First-principles data

4H-SiC, complex formed by a P-on-Si substitution and a Cl-on-C substitution, 4H polytype, charge 0, on the C site with 4 Si at 1.88 to 1.90 Å and the Si site with 4 C at 1.89 to 1.90 Å
functional: r2SCAN
remark: such values missed their lab check
initial-state C 1s BE shift vs. pristine bulk (one atom at 2.2 Å from the defect center, lower-valued of 2 distinct environments there): 0.69 eV
average initial-state C 1s core-level shift (CLS, binding-energy scale) from pristine bulk for 2 atoms in the shell 2.2 Å from the defect center, higher in value of the shell's 2 environments: 0.77 eV
C 1s ΔBE (initial state, defective minus perfect crystal, 4-atom average at 3.4 Å from the defect center): 0.41 eV
C 1s ΔBE (initial state, defective minus perfect crystal, 3-atom average at 4.1 Å from the defect center): -0.04 eV